{"formula": "diffusion of the interstitial C along the coincidence interface of tetragonal MoSi2(110) with Ru(0001)", "case": "domain matching at 7:19 surface unit cells, 4.2° twist, Ru carrying strains of 1.6% and 1.3%", "xc": "RPBE", "remark": "the same calculation in r2SCAN missed its lab check; an idealized interface", "migration barrier (along [-111]) [eV]": 1.39, "migration barrier (in the plane, perpendicular to [-111]) [eV]": 1.39, "migration barrier in the easiest direction minus the bulk's [eV]": 1.03, "migration barrier in the easiest direction minus the bulk's, plus the segregation energy [eV]": -2.25}
{"formula": "WC", "sg": "P-6m2", "case": "palladium diffusion by exchange with a vacancy, W-site substitutional–vacancy pair, vacancy also on the W site", "xc": "RPBE on r2SCAN geometries", "remark": "not checked against measurements; activation energies built on it missed their lab check", "migration barrier (within the (001) plane) [eV]": 3.80, "upper bound on the migration barrier (in all three dimensions) [eV]": 4.27, "top of the highest hop in which the guest moves (above the lowest guest-vacancy pair) [eV]": 3.07}
{"formula": "NbSi2", "sg": "P6_222", "case": "V_{Si} migration, host-atom diffusion", "xc": "optB86b-vdW on r2SCAN geometries", "remark": "not checked against measurements; activation energies built on it missed their lab check", "migration barrier (within the (001) plane) [eV]": 0.65, "upper bound on the migration barrier (in all three dimensions) [eV]": 0.76}
{"formula": "NiSi2", "sg": "Fm-3m", "case": "Ga migration by the vacancy mechanism, on Si's site, paired with a vacancy of Si", "xc": "r²SCAN", "remark": "not checked against measurements; an upper bound; activation energies built on it missed their lab check", "migration barrier (in all three dimensions) [eV]": 1.38, "top of the highest hop in which the guest moves (above the lowest guest-vacancy pair) [eV]": 0.79}